r2SCAN run on PrGaC (Cmcm, #63) finished: ρ_calc = 6.35 g cm⁻³, energy relative to the most stable decomposition products = 290 meV per atom, DOS(EF) = 0.20 per eV per atom
r2SCAN run on Pr₂Ir₃Si₅ (Ibam, #72) finished: ρ_calc = 9.59 g cm⁻³, energy relative to the most stable decomposition products = -25 meV per atom, DOS(EF) = 0.33 per eV per atom